DFT results

With DFT-HSE06, we obtain for NaGeO6I (P312, No. 149) a volume of 12.6 Å³/atom.
With rVV10, we obtain for Hf3S2Se3Te (Cm, No. 8) a volume of 25.7 Å³/atom.
With DFT-PBEsol, we obtain for In3Al2P4N (R3m) a volume of 21.2 Å³/atom.
With PET-OMat-S (machine-learned potential), we obtain for Ga4As3Sb (I-42m, No. 121) a volume of 25.3 Å³/atom.